amorphous Al₂O₃ surface bearing 7.2 OH groups per nm², reaction [C2H2N3]* + Mo(CO)6 → [C2H2N3]Mo(CO)5* + CO at a full inhibitor layer of 1,2,4-triazole (bound by triazole + OH* → C2H2N3* + H2O; 2.7 per nm²), supercell area 1.11 nm², p_gas = 10 Pa by transition-state theory on ωB97M-V//r2SCAN+rVV10 (remark: not checked against measurements; an unconfirmed saddle; one patch of a glass that a learned potential made; the slab has a lower form; with estimated vibrations) -> log10 of the rate constant of the reaction from the adsorbed state in s⁻¹ (250 °C) -3.8
aminated monoclinic HfO2(001), with 3.8 bridging NH2 and 3.8 bridging OH per nm², reaction SiMe3(NMe2) → SiMe3* + NMe2* (SiMe3(NMe2) = (dimethylamino)trimethylsilane), 1.06 nm² cell, gas at 10 Pa by transition-state theory on optB88-vdW//r2SCAN+rVV10 (remark: r2SCAN+rVV10 missed its lab check on sticking probabilities; the slab has a lower form; with estimated vibrations) -> log10 of the rate constant of the reaction from the adsorbed state in s⁻¹ (250 °C) 0.2
clean molybdenum (110) surface, reaction FC6H4NH2 → C6H5FN* + H* (by C-H scission), supercell area 1.12 nm², p_gas = 10 Pa by transition-state theory on optB88-vdW//r2SCAN+rVV10 (remark: r2SCAN+rVV10 missed its lab check on sticking probabilities; with estimated vibrations) -> log10 of the rate constant of the reaction from the adsorbed state in s⁻¹ (250 °C) 6.0
amorphous MoO3 with 4.1 OH per nm² (a model of molybdenum's native oxide), reaction OH* + BuSH → SBu* + H2O (BuSH = butanethiol), 1.46 nm² cell, gas at 10 Pa by transition-state theory on optB88-vdW//r2SCAN+rVV10 (remark: r2SCAN+rVV10 missed its lab check on sticking probabilities; one patch of a glass that a learned potential made; with estimated vibrations) -> log10 of the rate constant of the reaction from the adsorbed state in s⁻¹ (250 °C) 4.2
methylated amorphous SiO2 (a model of SiOCH), with 2.8 Si-CH3 and 1.4 OH per nm², carrying the product of O-H* + Ru(C6H6)(chd) → O-Ru(C6H6)(chd·H)*, reaction Ru(C6H6)(chd·H)* + H2 → RuH(C6H6)(chd·H)* + H* (with that H on an atom that held the fragment), supercell area 1.45 nm², p_gas = 10 Pa by transition-state theory on rev-vdW-DF2//r2SCAN+rVV10 (remark: not checked against measurements; a lower path may exist; one patch of a glass that a learned potential made; the slab may have a lower form; with estimated vibrations) -> log10 of the rate constant of the reaction from the adsorbed state in s⁻¹ (250 °C) -1.4
hydroxylated m-ZrO₂(1̄11) slab carrying 4.5 bridging OH per nm², reaction O-H* + Mo(NtBu)2(NMe2)2 → O-Mo(NtBu)(NHtBu)(NMe2)2* (Mo(NtBu)2(NMe2)2 = bis(tert-butylimido)bis(dimethylamido)molybdenum), supercell area 1.33 nm², p_gas = 10 Pa by transition-state theory on optB88-vdW//r2SCAN+rVV10 (remark: r2SCAN+rVV10 missed its lab check on sticking probabilities; includes a rearrangement of the surface) -> log10 of the rate constant of the reaction from the adsorbed state in s⁻¹ (250 °C) 9.8
bare W(110), reaction HfCp2Cl2 → C10H9Cl2Hf* + H* (by C-H scission; HfCp2Cl2 = dichlorobis(cyclopentadienyl)hafnium) at a full inhibitor layer of acetic acid (bound by AcOH → C2H3O2* + ½ H2; 7.4 per nm²), 1.48 nm² cell, gas at 10 Pa by transition-state theory on optB88-vdW//r2SCAN+rVV10 (remark: not checked against measurements; from a constrained structure, not a true saddle; the inhibitors move aside, over an unknown barrier; with estimated vibrations) -> log10 of the rate constant of the reaction from the adsorbed state in s⁻¹ (250 °C) -48.2
amorphous TiO₂ surface bearing 4.1 OH groups per nm², reaction O-[C5H13O2Si]* + MoCl5 → O-MoCl4* + [C5H13O2Si]Cl at a full inhibitor layer of trimethoxy(propyl)silane (bound by Si(nPr)(OMe)3 + H* → SiC5H13O2* + CH4O; 2.0 per nm²), supercell area 1.46 nm², p_gas = 10 Pa by transition-state theory on HSE06-D3(BJ)//r2SCAN+rVV10 (remark: not checked against measurements; an unconfirmed saddle; one patch of a glass that a learned potential made; with estimated vibrations) -> log10 of the rate constant of the reaction from the adsorbed state in s⁻¹ (400 °C) -1.0
clean ruthenium (0001) surface, reaction Ru(cymene)(chd) → Ru(cymene)* + chd* (Ru(cymene)(chd) = (1,3-cyclohexadiene)(p-cymene)ruthenium) at a full inhibitor layer of acetic acid (bound by AcOH → C2H3O2* + ½ H2; 7.6 per nm²), less one molecule per cell,, supercell area 1.57 nm², p_gas = 10 Pa by transition-state theory on rev-vdW-DF2//r2SCAN+rVV10 (remark: not checked against measurements; a surface atom is drawn up, over an unknown barrier; from a constrained structure, not a true saddle; its electronic state is in doubt; with estimated vibrations) -> log10 of the rate constant of the reaction from the adsorbed state in s⁻¹ (250 °C) -58.4
clean copper (111) surface, reaction [C4H9S]* + RuCp2 → C5H5* + [C4H9S]Ru(C5H5) (RuCp2 = bis(cyclopentadienyl)ruthenium) at a full inhibitor layer of butanethiol (bound by BuSH → C4H9S* + ½ H2; 6.1 per nm²), less one molecule per cell,, supercell area 1.48 nm², p_gas = 10 Pa by transition-state theory on rev-vdW-DF2//r2SCAN+rVV10 (remark: not checked against measurements; from a constrained structure, not a true saddle; the products lie above the transition state; the top may be a constrained point on the way into the layer; with estimated vibrations) -> log10 of the rate constant of the reaction from the adsorbed state in s⁻¹ (250 °C) -9.9
bare TiN(100), reaction [C5H4N]* + MoO2Cl2 → Cl* + [C5H4N]MoO2Cl* at a full inhibitor layer of pyridine (bound by pyridine → C5H4N* + ½ H2; 4.5 per nm²), 1.78 nm² cell, gas at 10 Pa by transition-state theory on rev-vdW-DF2//r2SCAN+rVV10 (remark: not checked against measurements; from a constrained structure, not a true saddle; the adsorbed precursor is ionized, so this holds only at about one per cell; the top may be a constrained point on the way into the layer; with estimated vibrations) -> log10 of the rate constant of the reaction from the adsorbed state in s⁻¹ (400 °C) -5.7
dimerized (100) face of Si₀.₅Ge₀.₅ (2×1 reconstruction, every dimer atom singly H-terminated), reaction Si-H* + AsH3 → Si-AsH2* + H2, supercell area 1.22 nm², p_gas = 10 Pa by transition-state theory on rev-vdW-DF2//r2SCAN+rVV10 (remark: this method missed its lab check on sticking probabilities; one random arrangement of the alloy; with estimated vibrations) -> log10 of the rate constant of the reaction from the adsorbed state in s⁻¹ (250 °C) -5.5
amorphous Si₃N₄, surface groups: 4.3 NH₂/nm² + 4.3 NH/nm², reaction [C2H3O2]* + Hf(NMe2)4 → NMe2* + [C2H3O2]Hf(NMe2)3 (Hf(NMe2)4 = tetrakis(dimethylamido)hafnium) at a full inhibitor layer of acetic acid (bound by AcOH + NH2* → C2H3O2* + NH3; 4.3 per nm²), supercell area 1.16 nm², p_gas = 10 Pa by transition-state theory on HSE06-D3(BJ)//r2SCAN+rVV10 (remark: not checked against measurements; an unconfirmed saddle; its edge-sharing tetrahedra may be unusually reactive; one patch of a glass that a learned potential made; the slab has a lower form; with estimated vibrations) -> log10 of the rate constant of the reaction from the adsorbed state in s⁻¹ (250 °C) -9.4
bare TiSi₂(001) in the C54 phase, reaction Hf(NMe2)4 → Hf(NMe2)3* + NMe2* (Hf(NMe2)4 = tetrakis(dimethylamido)hafnium) at a full inhibitor layer of pyridine (bound by pyridine → C5H4N* + H*; 3.8 per nm²), less one molecule per cell,, supercell area 1.57 nm², p_gas = 10 Pa by transition-state theory on rev-vdW-DF2//r2SCAN+rVV10 (remark: not checked against measurements; an unconfirmed saddle; the inhibitors move aside, over an unknown barrier; the slab has a lower form; with estimated vibrations) -> log10 of the rate constant of the reaction from the adsorbed state in s⁻¹ (250 °C) -19.9
w-CoO(0001) with a bridging OH density of 5.7 × 10¹⁴ cm⁻² (Co native oxide model), reaction [C6H6N]* + Ru(EtCp)2 → EtCp* + [C6H6N]Ru(EtCp) (Ru(EtCp)2 = bis(ethylcyclopentadienyl)ruthenium) at a full inhibitor layer of aniline (bound by aniline + OH* → C6H6N* + H2O; 3.6 per nm²), less one molecule per cell,, supercell area 1.40 nm², p_gas = 10 Pa by transition-state theory on HSE06-D3(BJ)//r2SCAN+rVV10 (remark: not checked against measurements; from a constrained structure, not a true saddle; with estimated vibrations) -> log10 of the rate constant of the reaction from the adsorbed state in s⁻¹ (250 °C) -19.3
W native oxide, modeled as a-WO₃ with 4.1 OH/nm², reaction O-[C3H9Si]* + MoO2Cl2 → O-MoOCl2(O[C3H9Si])* at a full inhibitor layer of (dimethylamino)trimethylsilane (bound by SiMe3(NMe2) + H* → SiC3H9* + C2H7N; 2.7 per nm²), supercell area 1.46 nm², p_gas = 10 Pa by transition-state theory on optB88-vdW//r2SCAN+rVV10 (remark: not checked against measurements; one patch of a glass that a learned potential made; with estimated vibrations) -> log10 of the rate constant of the reaction from the adsorbed state in s⁻¹ (400 °C) -1.5
amorphous Ta2O5 with 4.7 OH per nm², reaction [C4H9O3P]H* + Hf(NMe2)4 → [C4H9O3P]Hf(NMe2)3* + HNMe2 (Hf(NMe2)4 = tetrakis(dimethylamido)hafnium) at a full inhibitor layer of butylphosphonic acid (bound by BuPO3H2 + OH* → PC4H10O3* + H2O; 4.7 per nm²), less one molecule per cell,, 1.27 nm² cell, gas at 10 Pa by transition-state theory on HSE06-D3(BJ)//r2SCAN+rVV10 (remark: not checked against measurements; one patch of a glass that a learned potential made; the reference layer relaxed to a lower form; the slab has a lower form; with estimated vibrations) -> log10 of the rate constant of the reaction from the adsorbed state in s⁻¹ (250 °C) 11.0, log10 of the reverse rate constant in s⁻¹ (250 °C) 3.7, Arrhenius activation energy of desorption of the gaseous product (250 °C) 0.36 eV, log10 of the rate constant of desorption of the gaseous product in s⁻¹ (250 °C) 12.6, log10 of the reaction probability per collision (250 °C) -0.7
clean cobalt (0001) surface, reaction [C2H3O2]* + Ru(EtCp)2 → EtCp* + [C2H3O2]Ru(EtCp)* (Ru(EtCp)2 = bis(ethylcyclopentadienyl)ruthenium) at a full inhibitor layer of acetic acid (bound by AcOH → C2H3O2* + ½ H2; 6.8 per nm²), supercell area 1.47 nm², p_gas = 10 Pa by transition-state theory on rev-vdW-DF2//r2SCAN+rVV10 (remark: not checked against measurements; a surface atom is drawn up, over an unknown barrier; from a constrained structure, not a true saddle; with estimated vibrations) -> log10 of the rate constant of the reaction from the adsorbed state in s⁻¹ (250 °C) -48.4
clean platinum (111) surface, reaction [C4H9S]* + Hf(NMe2)4 → NMe2* + [C4H9S]Hf(NMe2)3 (Hf(NMe2)4 = tetrakis(dimethylamido)hafnium) at a full inhibitor layer of butanethiol (bound by BuSH → C4H9S* + ½ H2; 5.4 per nm²), less one molecule per cell,, supercell area 1.67 nm², p_gas = 10 Pa by transition-state theory on rev-vdW-DF2//r2SCAN+rVV10 (remark: not checked against measurements; a surface atom is drawn up, over an unknown barrier; from a constrained structure, not a true saddle; with estimated vibrations) -> log10 of the rate constant of the reaction from the adsorbed state in s⁻¹ (250 °C) -21.6